First-principles data

PtC$_{2}$O$_{2}$Cl$_{2}$ (space group Pma2)
functional: rev-vdW-DF2
cell volume per atom: 23.5 Å^3/atom

Al$_{3}$InN$_{4}$ (space group Pmn2$_{1}$), temperature: 300, grain: 20
functional: HSE
κ$_{L}$ along the highest-κ$_{L}$ direction (BTE, HSE06, 300 K): 83.68 W m⁻¹ K⁻¹
isotropic average of κ$_{l}$ at room temperature in the absence of isotopic disorder (HSE06 Boltzmann transport calculation): 79.80 W m⁻¹ K⁻¹
four-phonon scattering fraction for heat-carrying phonons at room temperature (BTE, HSE06): 2.0 %
HSE06 BTE mean free path Λ$_{50}$ at 50% thermal conductivity accumulation at room temperature: 791.2 nm
HSE06 lattice thermal conductivity in the a direction at room temperature from the phonon BTE: 83.38 W m⁻¹ K⁻¹
bb component of the lattice thermal conductivity tensor at room temperature (BTE with HSE06 force constants): 71.49 W m⁻¹ K⁻¹

ternary skutterudite Ge$_{3}$Ir$_{2}$Se$_{3}$
functional: r²SCAN+rVV10
crystallographic density D$_{x}$: 8.82 g/cc
signed distance to the hull of all other phases (positive above): -76 meV per atom
crystal binding energy relative to isolated atoms: 4.95 eV atom⁻¹
experimental value: IrGe1.5Se1.5 (alloy, skutterudite-type, ordered anions, R-3): density = 8.89 g/cm³ (298 K, X-ray density)

Bi2SiO5 (space group Cmc21)
functional: r²SCAN+rVV10
E$_{form}$: -2.05 eV atom⁻¹

SnIn$_{2}$CdP$_{4}$ (space group I$\bar{4}$), temperature: 300
functional: r²SCAN+rVV10
lattice thermal conductivity κ$_{L}$ in the c direction at room temperature from the phonon BTE with the r2SCAN functional: 24.00 W m⁻¹ K⁻¹

pyrochlore Ta$_{2}$Hg$_{2}$O$_{7}$
functional: HSE
cell volume per atom: 13.1 Å^3/atom

Sn$_{4}$AlInNa$_{2}$ (space group Cc), temperature: 900, bands: hse06, carriers: electrons, doping: 19
functional: phonons at Γ and the response to a field (r²SCAN+rVV10)
static dielectric constant used in AMSET: 25.9
polar phonon effective energy ħω_eff: 10 meV

Pb$_{2}$TeI$_{2}$ (space group R$\bar{3}$m)
functional: HSE
computed direct band gap: 2.00 eV

CdHgTe$_{2}$ (space group P$\bar{4}$m2), (210) face
functional: r²SCAN+rVV10
surface formation energy: 0.35 J/m²

CdHgCs$_{2}$F$_{6}$ (space group Fm$\bar{3}$m)
functional: HSE
computed band-gap energy: 3.71 eV

LaCa$_{3}$Si$_{8}$ (space group P$\bar{3}$m1)
functional: r²SCAN
crystallographic density D$_{x}$: 3.14 g/cc
signed distance to the hull of all other phases (positive above): 43 meV per atom
crystal binding energy relative to isolated atoms: 4.42 eV atom⁻¹
DOS at E$_{F}$: 0.26 per eV per atom

Bi13Sb2 (space group C2/m)
functional: r²SCAN+rVV10
crystallographic density D$_{x}$: 9.56 g/cc
signed distance to the hull of all other phases (positive above): 51 meV per atom
crystal binding energy relative to isolated atoms: 2.53 eV atom⁻¹
DOS at E$_{F}$: 0.49 per eV per atom